We ran r2SCAN+rVV10 on Ni substituting for Al at the coincidence interface of Al3Sc(111) with two sheets of graphene (most stable site, one solute atom per 0.87 nm², matched at 3:16 surface cells, rotated by 30°, graphene strained by 1.8% and 1.8%) (remark: an idealized interface, with no sites tried inside the graphene) and found that its r_min(Ni–Al) measured from the solute is 2.75 angstrom, its r_min(Ni–Sc) measured from the solute is 2.91 angstrom, its Bader charge of the nickel solute is -1.18 e and its Voronoi volume of the Ni solute is 16.0 Å^3.